First-principles data

gallium nitride, point defect Irᵢ, charge 0, spin 1/2, about Cs symmetry, nucleus: Ga with 4 N at 1.91 to 1.96 Å, 4.28 Å from the atom with the most spin by DD-PBE0 on HSE06 geometries -> e²qQ/h for ⁶⁹Ga 3.87 MHz, N↑ − N↓ in the atom's Voronoi cell 0.000 electrons
β-gallium(III) oxide (C2/m), Li_Ga-S_O, charge -1, spin 1/2, on the Ga site with 4 O at a mean 1.84 Å and the O site with 3 Ga at a mean 1.91 Å, about Cs symmetry, nucleus: Ga with 4 O at 1.83 to 1.87 Å, 3.29 Å from the atom with the most spin, mean of 2 alike by DD-PBE0 on HSE06 geometries (remark: this charge is never the stable one) -> e²qQ/h for ⁶⁹Ga 17.5 MHz, N↑ − N↓ in the atom's Voronoi cell 0.002 electrons